Crystal & Space group & System & Theory & Result \\
\hline
AlB$_4$Mg(0001) slab & P6/mmm, no. 191 & - & r²SCAN & E$_{surf}$ 1.92 J m-2 \\
InO$_{18}$V$_7$ & C2, no. 5 & - & r²SCAN+U & calculated E$_{gap}$ 1.22 eV \\
NaY2S3 & P63/mmc & - & r²SCAN & B$_0$ 55 GPa \\
BeBON & R3m & temperature: 300 & r²SCAN & c-axis κ$_{lat}$ at 300 K from first-principles Boltzmann transport (r²SCAN) 257.63 W m⁻¹ K⁻¹ \\
Ca2Mg(CO3)3 & P31c & - & r²SCAN & calculated E$_{gap}$ 5.36 eV \\
Ag$_2$Cr$_3$Hf$_4$O$_{24}$Si$_3$ & Pnc2, no. 30 & - & r²SCAN & mass per unit volume 4.68 g cm⁻³; formation energy with respect to competing phases 56 meV/atom; cohesive energy (E$_{coh}$) 6.03 eV/atom \\
Fe$_2$MnRh & F$\bar{4}$3m, no. 216 & - & r²SCAN & mass per unit volume 8.48 g cm⁻³; formation energy with respect to competing phases 156 meV/atom; cohesive energy (E$_{coh}$) 4.57 eV/atom; DOS at the Fermi level 0.97 per eV per atom \\
ordered Mg$_{0.75}$Cd$_{0.25}$Po & P$\bar{4}$3m, no. 215 & - & r²SCAN+rVV10 & B$_0$ 34 GPa \\
K5O & Pmmn & - & r²SCAN, from the optical spectrum & plasma frequency of the conduction electrons 2.69 eV \\
Al$_6$As$_4$Ga$_3$Sb$_5$ & Imm2, no. 44 & - & HSE06 & calculated minimum vertical gap between the valence and conduction bands 0.94 eV \\
Hg$_2$Pd$_5$Ti & P4/mmm, no. 123 & - & GGA-PBEsol & mass per unit volume 12.97 g cm⁻³; formation energy with respect to competing phases 18 meV/atom; DOS at the Fermi level 0.21 per eV per atom \\
LiO$_2$Ti & I4$_1$/amd, no. 141 & double counting: following, bands: r2scan, kelvin: 600, wavelength: 633 & r²SCAN+DMFT at 600 K with no U on the anions & E$_g$ from paramagnetic DMFT optics 0.0 eV; reflectance at a wavelength of 633 nm from dynamical mean-field theory 59 %; light transmittance τ$_v$ (10 nm film, DMFT) 88 % \\